[DFT (LDA)] TaIrSi (Pnma), V substituting for Ta, 1 in 8 (remark: doubtful: it includes the strain energy of another functional's geometry): ΔE_sub = 0.6 eV
[DFT-r2SCAN] La2FeCoSn2N2 (P-4m2) (remark: doubtful: it includes the strain energy of another functional's geometry): energy of mixing ΔE_mix (reference states: LaCoSnN and LaFeSnN, both in space group P4/nmm) = -2.948 meV atom⁻¹
[DFT-HSE06] Ac2SiBr2, neutral Br vacancy in a sheet, 35-atom cell, from the pure elements (remark: doubtful: it includes the strain energy of another functional's geometry): defect formation enthalpy ΔHf = 3.7 eV
[HSE12s] Ag₇Cu₂(100) slab (C2/m), 8.6 Å film: calculated bandgap = 0.0 eV
[r2SCAN+D3(BJ)-ATM] Cd₃STe₂(112̄0) slab (P3m1), 4.4 Å film: E_vac − E_VBM = 5.8 eV
[HISS] AuCu3 (P63/mmc): average DOS within approximately ±0.4 eV of the Fermi level = 0.237 states/eV per atom
[PET-OMAD-S (machine-learned potential)] Nb2WTiO8 (Cmmm): Hill-averaged shear modulus GH = 96.40 GPa, Young's modulus (Voigt–Reuss–Hill average) = 255.5 GPa, polycrystalline Poisson's ratio ν (Hill average) = 0.325, longitudinal wave velocity of the polycrystalline aggregate = 7.446 km/s, transverse sound velocity vt of the polycrystalline aggregate = 3.788 km/s, θD^el = 564.2 K
[rVV10] NbSeSI₂ (P1̄), free-standing 2D crystal, 2 layers: harmonic mean of the directional hole effective masses = 1.511 m0
[DFT-HSE06] Sn4Ge5Si7 (Cm): average DOS within approximately ±0.4 eV of the Fermi level = 0.023 states/eV per atom
[PET-MAD-S 1.6 (machine-learned potential)] Li₂Al₂Se₃S (C2): volume per atom = 22 Å³ per atom
[WC] KAt (Fm-3m), (110) surface, 12.7 Å film: CBM depth below vacuum = 2.4 eV
[HSE03] BaCo₂S₃ (Cmcm), N substituting for S (4-fold site), 1 in 12: total magnetic moment per cell = 19 Bohr magnetons, largest on-site spin moment = 2.417 Bohr magnetons
[rev-vdW-DF2] BiSbSe₂Te (R3m), free-standing 2D crystal, 2 layers: average electron effective mass = 0.09 m0
[DFT-HSE06] Ni₃Ag₃Sn₂(112̄0) slab (R3̄m), 8.7 Å film: average DOS within approximately ±0.2 eV of the Fermi level = 0.285 states/eV per atom
[DFT-HSE06] In₂GaAlS₆ (C2/c), Tl substituting for Ga, 1 in 4: calculated maximum gap around the Fermi energy = 2.249 eV, calculated HOMO-LUMO energy gap ΔEHL = 2.249 eV
[DFT-HSE06] AgCu₂BiF₈ (I4̄) (remark: doubtful): calculated maximum gap around the Fermi energy = 3.178 eV
[DFT-HSE06] Ba₅Bi₂P (P1̄), Sb substituting for Bi, 1 in 8: average DOS within approximately ±0.4 eV of the Fermi level = 0.501 states/eV per atom
[DFT-HSE06] D03 Fe3Co (Fm-3m): calculated bandgap = 0.0 eV
[DFT-HSE06] CaZnP(001) slab (C2/m), 6.3 Å film: calculated bandgap = 1.4 eV
[r2SCAN+SOC] Mg₂Ir₂Si (P4/mbm): volume per atom = 16 Å³ per atom
[DFT-PBEsol] Ti2AlC MAX phase (P63/mmc), Pb substituting for Ti, 1 in 16: average DOS within approximately ±0.4 eV of the Fermi level = 0.400 states/eV per atom
[DFT-r2SCAN] Rh₃Co₇ (Cm), Ru substituting for Rh (next to 10 Co and 2 Rh), 1 in 9: cell length a = 4.456 Å, b = 12.94 Å, length of lattice vector c = 4.112 Å, average distance from the dopant site to its 12 nearest neighbors = 2.565 Å, relative change in volume per atom = 0.050 %
[DFT-HSE06] Ni₃Si₄(001) slab (C2/m), 17.9 Å film: E_vac − EF = 4.5 eV
[DFT-HSE06] Tl₂ZrBr₆ (C2/m): calculated bandgap = 3.6 eV